We ran r²SCAN+rVV10 on Mg₄TeSe₃ [P3̄m1, trigonal] and found that its theoretical energy gap is 1.52 eV.

When Sn₁₃Ge₄ [Fd3̄m, cubic] is calculated with r2SCAN, the theoretical energy gap is 0.60 eV.

When La₅Al₃Ti₃O₁₈ [P1̄, triclinic] is calculated with HSE06, the theoretical energy gap is 4.28 eV.

We ran GW (G₀W₀@HSE06) on CdIn₃GeN₅ [C222₁, orthorhombic] (start: HSE06) and found that its theoretical energy gap is 1.23 eV.